First-principles data

[r²SCAN+U] CrMn2O6 (P42/mnm, tetragonal) (remark: not an altermagnet): spin polarisation of a current along its best direction = 0.00 %, largest altermagnetic splitting = 0.00 eV, mean altermagnetic splitting = 0.000 eV
[hybrid DFT (HSE06)] CoLi2P4O12 (P2/c, monoclinic): energy of formation = -2.25 eV/atom
[r²SCAN+U] VMgBaF6 (Pbcn, orthorhombic) (remark: the magnetic order is undecided): net moment = 0.00 μB/atom
[DFT (r2SCAN)] PtCs2H6 (Fm-3m, cubic): density = 4.29 g/cm³, energy above competing phases = -97 meV/atom, cohesive energy = 2.82 eV/atom
[HSE06 with spin-orbit coupling] Ta4Ba2Se3S5 (Pm, monoclinic): calculated band gap = 0.26 eV
[DFT (r2SCAN)] BiSc2Te(230) surface (Pbcm, orthorhombic): surface energy = 0.82 J/m2
[r²SCAN+rVV10] Ho2CrO2S4 (P21/m) (remark: 4f moments left out; the magnetic order is undecided): largest atomic moment = 2.87 μB, magnetisation = 0.21 T, lead of parallel spins over the best other order = 0.0 meV per magnetic atom
[DFT (r2SCAN)] IrRuCo2 (I-4m2, tetragonal): largest atomic moment = 1.86 μB, magnetisation = 0.96 T, size of the spin polarisation at Fermi level = 18 %, lead of parallel spins over the best other order = 25 meV per magnetic atom
[DFT (r2SCAN)] GaScSiO5 (Pnma, orthorhombic): volume = 12.3 Å³/atom
[DFT (r2SCAN)] Y2Sr3Si3 (P21/c, monoclinic) (remark: the magnetic order is undecided): largest atomic moment = 0.07 μB, magnetisation = 0.01 T, size of the spin polarisation at Fermi level = 47 %
[DFT (r2SCAN)] Ti4Mn2N (Fd-3m): bulk modulus = 122 GPa
[DFT (r2SCAN)] Sc4Si3 (Pmc21, orthorhombic): energy of formation = -0.80 eV/atom